First-principles data

Within PBEsol+DMFT, S-site I (site 4 of 4) in V2TaMoS8 (P-6m2) (1 in 24) is found to have a maximum long-time d-shell magnetic moment in the paramagnetic phase of 0.613 Bohr magnetons and a largest instantaneous d-shell magnetic moment of 1.860 Bohr magnetons.
Within PBEsol+DMFT, Mo15Co (Pm-3m) is found to have a maximum long-time d-shell magnetic moment in the paramagnetic phase of 0.890 Bohr magnetons and a largest instantaneous d-shell magnetic moment of 1.756 Bohr magnetons.
Within PBEsol+DMFT, Sb-site Sn in Mg2RhCoSb2 (C2/c) (1 in 8) is found to have a maximum long-time d-shell magnetic moment in the paramagnetic phase of 0.639 Bohr magnetons and a largest instantaneous d-shell magnetic moment of 1.447 Bohr magnetons.
Within PBEsol+DMFT, Ag2Cr3TaS8 (R-3m) is found to have a maximum long-time d-shell magnetic moment in the paramagnetic phase of 3.071 Bohr magnetons and a largest instantaneous d-shell magnetic moment of 3.302 Bohr magnetons.
A (100) slab of Cu2MnSiS4 (I-42m) (5.3 Å film) was studied in PBEsol+DMFT, where its maximum long-time d-shell magnetic moment in the paramagnetic phase equals 4.609 Bohr magnetons and its largest instantaneous d-shell magnetic moment equals 4.653 Bohr magnetons.
A (100) slab of Rh4CoNi5 (C2/m) (6.4 Å film) was studied in PBEsol+DMFT, where its maximum long-time d-shell magnetic moment in the paramagnetic phase equals 1.195 Bohr magnetons, its largest instantaneous d-shell magnetic moment equals 1.778 Bohr magnetons and its m*/m_band equals 2.030.
Within PBEsol+DMFT, Co-site Ni (16-fold site) in ZrCo5 (F-43m) (1 in 20) is found to have a maximum long-time d-shell magnetic moment in the paramagnetic phase of 1.563 Bohr magnetons and a largest instantaneous d-shell magnetic moment of 1.847 Bohr magnetons.
N substituting for O in H2MnOCl2 (Pnma) (1 in 8) was studied in PBEsol+DMFT, where its maximum long-time d-shell magnetic moment in the paramagnetic phase equals 4.871 Bohr magnetons and its largest instantaneous d-shell magnetic moment equals 4.883 Bohr magnetons.